Crystal	Symmetry	Functional	Result
Sr2ZnAs2	Cmc2_1	r2SCAN+rVV10	√⟨u_a²⟩ of Sr at 298 K 0.096 Å; RMS atomic displacement (Sr, b axis, 298 K) 0.105 Å; rms displacement of Sr along c at 298 K 0.109 Å; √⟨u_a²⟩ of Zn at 298 K 0.094 Å; RMS atomic displacement (Zn, b axis, 298 K) 0.121 Å; rms displacement of Zn along c at 298 K 0.130 Å
RbCdPO4	P2_1/m	r2SCAN meta-GGA	√⟨u_a²⟩ of P at 298 K 0.089 Å; RMS atomic displacement (P, b axis, 298 K) 0.110 Å; rms displacement of P along c at 298 K 0.099 Å; √⟨u_a²⟩ of O at 298 K 0.114 Å; RMS atomic displacement (O, b axis, 298 K) 0.138 Å; rms displacement of O along c at 298 K 0.125 Å
K2Ca(SO4)2·H2O	P21/m	r2SCAN meta-GGA	√⟨u_a²⟩ of H at 298 K 0.173 Å; RMS atomic displacement (H, b axis, 298 K) 0.168 Å; rms displacement of H along c at 298 K 0.187 Å; √⟨u_a²⟩ of S at 298 K 0.100 Å; RMS atomic displacement (S, b axis, 298 K) 0.100 Å; rms displacement of S along c at 298 K 0.100 Å
MnPSe3	C2/m	r2SCAN+rVV10	√⟨u_a²⟩ of Mn at 298 K 0.118 Å; RMS atomic displacement (Mn, b axis, 298 K) 0.117 Å; rms displacement of Mn along c at 298 K 0.156 Å; √⟨u_a²⟩ of P at 298 K 0.091 Å; RMS atomic displacement (P, b axis, 298 K) 0.091 Å; rms displacement of P along c at 298 K 0.118 Å
LuBi2O4Br	P4/mmm	r2SCAN meta-GGA	rms displacement of Br along c at 298 K 0.129 Å; r.m.s. amplitude of thermal vibration of Br transverse to the c-axis at T = 298 K 0.114 Å
PbSnTe2	R3m	r2SCAN+rVV10	rms displacement of Pb along c at 298 K 0.140 Å; r.m.s. amplitude of thermal vibration of Pb transverse to the c-axis at T = 298 K 0.133 Å; rms displacement of Sn along c at 298 K 0.132 Å; r.m.s. amplitude of thermal vibration of Sn transverse to the c-axis at T = 298 K 0.134 Å; rms displacement of Te along c at 298 K 0.124 Å; r.m.s. amplitude of thermal vibration of Te transverse to the c-axis at T = 298 K 0.126 Å
Cr4OF11	C2	r2SCAN+U	√⟨u_a²⟩ of Cr at 298 K 0.063 Å; RMS atomic displacement (Cr, b axis, 298 K) 0.066 Å; rms displacement of Cr along c at 298 K 0.067 Å; √⟨u_a²⟩ of O at 298 K 0.083 Å; RMS atomic displacement (O, b axis, 298 K) 0.083 Å; rms displacement of O along c at 298 K 0.088 Å
Ba2MgBi2	Cmc21	r2SCAN+rVV10	√⟨u_a²⟩ of Bi at 298 K 0.102 Å; RMS atomic displacement (Bi, b axis, 298 K) 0.117 Å; rms displacement of Bi along c at 298 K 0.132 Å
K3TaS4	Pnma	r2SCAN+rVV10	√⟨u_a²⟩ of S at 298 K 0.144 Å; RMS atomic displacement (S, b axis, 298 K) 0.170 Å; rms displacement of S along c at 298 K 0.158 Å
Li5CrBr8	Cmmm	r2SCAN+U	√⟨u_a²⟩ of Br at 298 K 0.134 Å; RMS atomic displacement (Br, b axis, 298 K) 0.131 Å; rms displacement of Br along c at 298 K 0.131 Å
BaMg2BiSb	P3m1	r2SCAN+rVV10	rms displacement of Ba along c at 298 K 0.106 Å; r.m.s. amplitude of thermal vibration of Ba transverse to the c-axis at T = 298 K 0.107 Å; rms displacement of Mg along c at 298 K 0.111 Å; r.m.s. amplitude of thermal vibration of Mg transverse to the c-axis at T = 298 K 0.116 Å; rms displacement of Bi along c at 298 K 0.098 Å; r.m.s. amplitude of thermal vibration of Bi transverse to the c-axis at T = 298 K 0.103 Å
K(NH3)2NH2	C222_1	r2SCAN+rVV10	√⟨u_a²⟩ of K at 298 K 0.160 Å; RMS atomic displacement (K, b axis, 298 K) 0.168 Å; rms displacement of K along c at 298 K 0.142 Å; √⟨u_a²⟩ of N at 298 K 0.181 Å; RMS atomic displacement (N, b axis, 298 K) 0.170 Å; rms displacement of N along c at 298 K 0.175 Å
stannite Cu2CdGeS4	-	r2SCAN meta-GGA	rms displacement of Cu along c at 298 K 0.131 Å; r.m.s. amplitude of thermal vibration of Cu transverse to the c-axis at T = 298 K 0.127 Å; rms displacement of Cd along c at 298 K 0.130 Å; r.m.s. amplitude of thermal vibration of Cd transverse to the c-axis at T = 298 K 0.115 Å; rms displacement of Ge along c at 298 K 0.086 Å; r.m.s. amplitude of thermal vibration of Ge transverse to the c-axis at T = 298 K 0.088 Å
O3-NaRhO2	-	r2SCAN meta-GGA	rms displacement of Na along c at 298 K 0.088 Å; r.m.s. amplitude of thermal vibration of Na transverse to the c-axis at T = 298 K 0.091 Å; rms displacement of Rh along c at 298 K 0.062 Å; r.m.s. amplitude of thermal vibration of Rh transverse to the c-axis at T = 298 K 0.048 Å; rms displacement of O along c at 298 K 0.073 Å; r.m.s. amplitude of thermal vibration of O transverse to the c-axis at T = 298 K 0.066 Å
Zn3Mo2O9	P2_1/m	r2SCAN meta-GGA	√⟨u_a²⟩ of O at 298 K 0.132 Å; RMS atomic displacement (O, b axis, 298 K) 0.128 Å; rms displacement of O along c at 298 K 0.130 Å
LaYO2Te	I4mm	r2SCAN meta-GGA	rms displacement of La along c at 298 K 0.081 Å; r.m.s. amplitude of thermal vibration of La transverse to the c-axis at T = 298 K 0.074 Å; rms displacement of Y along c at 298 K 0.081 Å; r.m.s. amplitude of thermal vibration of Y transverse to the c-axis at T = 298 K 0.079 Å; rms displacement of O along c at 298 K 0.095 Å; r.m.s. amplitude of thermal vibration of O transverse to the c-axis at T = 298 K 0.078 Å